{"formula": "Zr2Ti3Ir", "sg": "P63/mmc", "xc": "DFT-r2SCAN", "⟨V_Bader⟩(Zr) [Å³]": 18.5, "⟨V_Bader⟩(Ti) [Å³]": 14.6, "⟨V_Bader⟩(Ir) [Å³]": 29.2}
{"formula": "HgCd3Se4", "sg": "Pmn21", "xc": "GW (G0W0 from r2SCAN)", "calculated minimum direct energy gap [eV]": 1.25, "quasiparticle weight at the valence band maximum": 0.75, "renormalisation factor Z at the conduction-band minimum": 0.78, "calculated electronic band gap Eg with SOC included [eV]": 1.14, "calculated minimum direct band gap with spin-orbit coupling [eV]": 1.14}
{"formula": "Rb2KRhF6", "sg": "Fm-3m", "xc": "DFT-r2SCAN", "elastic constant C11 [GPa]": 101, "elastic constant C12 [GPa]": 13.5, "elastic constant C44 [GPa]": 7.6}
{"formula": "Pb2O(OH)I", "sg": "C2/m", "xc": "r2SCAN+rVV10", "unsigned quadrupole coupling constant (QCC) of I [MHz]": 338, "highest ν_NQR(I) [MHz]": 91.0}
{"formula": "La6CN3F2", "sg": "C2/m", "xc": "DFT-r2SCAN", "average Bader charge of La [e]": 1.57, "average Bader charge of C [e]": -2.08, "average Bader charge of N [e]": -1.85, "average Bader charge of F [e]": -0.90}
{"formula": "Sr6Pd2Zn", "sg": "P-31m", "xc": "DFT-r2SCAN", "V/N [Å3/atom]": 40.7}
{"formula": "Zr2Nb4Au3C3", "sg": "C2/c", "xc": "DFT-r2SCAN", "minimum niobium–carbon bond distance d_min [Å]": 2.15, "minimum zirconium–carbon bond distance d_min [Å]": 2.34, "minimum niobium–gold bond distance d_min [Å]": 2.88}
{"formula": "Y6PTe3Se2", "sg": "C2/m", "xc": "r2SCAN+rVV10", "elastic constant C11 [GPa]": 126, "elastic constant C12 [GPa]": 41.0, "elastic constant C13 [GPa]": 54.5, "elastic constant C22 [GPa]": 125, "elastic constant C23 [GPa]": 55.9, "elastic constant C33 [GPa]": 117}
{"formula": "MgPd3Sn3", "sg": "R-3", "xc": "DFT-r2SCAN", "ε1 at 633 nm": 3.6, "imaginary part of the dielectric function at 633 nm": 21}
{"formula": "CaGeIrO5", "sg": "C2/c", "xc": "DFT-r2SCAN", "remark": "elastically unstable", "ρ [g/cm^3]": 6.60}
{"formula": "SrMg2WN4", "sg": "Pmn21", "xc": "DFT-r2SCAN", "⟨V_Bader⟩(Sr) [Å³]": 17.7, "⟨V_Bader⟩(Mg) [Å³]": 5.6, "⟨V_Bader⟩(W) [Å³]": 12.3, "⟨V_Bader⟩(N) [Å³]": 19.1}
{"formula": "Ca2Rh2Ga3", "sg": "C2/m", "xc": "DFT-r2SCAN", "average Bader charge of Ca [e]": 1.36, "average Bader charge of Rh [e]": -1.24, "average Bader charge of Ga [e]": -0.08}
{"formula": "TiRuAl", "sg": "Cmcm", "xc": "DFT-r2SCAN", "L*": 76, "CIELAB a* (+ red, − green)": -2, "b*": 1, "CIE 1976 a,b chroma": 2}
{"formula": "YRhGe3", "sg": "I4mm", "xc": "DFT-r2SCAN", "reflectance at a wavelength of 450 nm [%]": 55, "reflectance at a wavelength of 550 nm [%]": 55, "reflectance at a wavelength of 633 nm [%]": 60, "reflectance at a wavelength of 650 nm [%]": 61}
{"formula": "Bi4GeS7", "sg": "Cm", "xc": "r2SCAN with spin–orbit coupling", "spin-orbit-induced spin splitting in the valence band [meV]": 40, "spin splitting of the conduction band [meV]": 130, "coefficient α of the linear-in-k spin splitting in the conduction band [eV Å]": 0.84}
{"formula": "ScAgAuGa", "sg": "F-43m", "xc": "DFT-r2SCAN", "reflectance at a wavelength of 450 nm [%]": 47, "reflectance at a wavelength of 550 nm [%]": 60, "reflectance at a wavelength of 633 nm [%]": 71, "reflectance at a wavelength of 650 nm [%]": 72}
{"formula": "LaPdPt4", "sg": "F-43m", "xc": "DFT-r2SCAN", "enthalpy of formation [eV atom⁻¹]": -0.74}
{"formula": "NaTlTcBr6", "sg": "P-31c", "xc": "r2SCAN+rVV10", "Tl 6s orbital occupancy per atom": 1.9, "occupied Tl 6s band center relative to the valence band maximum [eV]": -3.65, "Tl 6p orbital occupancy per atom": 0.8, "Tc 4d orbital occupancy per atom": 5.3, "occupied Tc 4d band center relative to the valence band maximum [eV]": -3.11, "Br 4p orbital occupancy per atom": 5.4}
{"formula": "C6H18I6N2Pb", "sg": "P21/c", "xc": "r2SCAN+rVV10", "hole effective mass along the b axis [m_0]": 0.46, "hole effective mass at 3° from the c axis [m_0]": 0.55, "hole effective mass mh* at 3° from the (100) normal [m_0]": 4.5}
{"formula": "LaMg2GaSi", "sg": "I4mm", "xc": "DFT-r2SCAN", "unscreened Drude plasma energy [eV]": 3.66, "minimum unscreened ħω_p over polarizations [eV]": 3.22, "lowest plasmon energy [eV]": 13.03, "solar absorptance of an opaque sample [%]": 44, "visible light transmittance of a 10 nm film [%]": 25, "hyperbolic window width [eV]": 0.00}
{"formula": "Sc2Ta4C3P3", "sg": "C2/c", "xc": "DFT-r2SCAN", "minimum tantalum–carbon bond distance d_min [Å]": 2.23, "minimum scandium–carbon bond distance d_min [Å]": 2.30, "minimum scandium–phosphorus bond distance d_min [Å]": 2.55}
{"formula": "K2HfBr4Cl2", "sg": "C2/m", "xc": "r2SCAN+rVV10", "K-site Vzz [×10²¹ V/m²]": -0.85, "asymmetry parameter η of the K EFG tensor": 0.07, "unsigned quadrupole coupling constant (QCC) of K [MHz]": 1.24, "highest ν_NQR(K) [MHz]": 0.619, "Hf-site Vzz [×10²¹ V/m²]": -12.0, "asymmetry parameter η of the Hf EFG tensor": 0.14}
{"formula": "double perovskite Mn2FeSbO6", "xc": "r2SCAN+U", "hydrostatic pressure coefficient of the energy gap [meV/GPa]": -0.9, "calculated volume deformation potential of the band gap aV [eV]": 0.17, "calculated direct-gap volume deformation potential aV [eV]": 0.12, "d ln μ/d ln V of the magnetic moment μ": 0.08, "K [GPa]": 186}
{"formula": "Ag(PF6)2", "sg": "P-1", "xc": "r2SCAN+rVV10", "average Bader charge of Ag [e]": 1.37, "average Bader charge of P [e]": 3.98, "average Bader charge of F [e]": -0.78}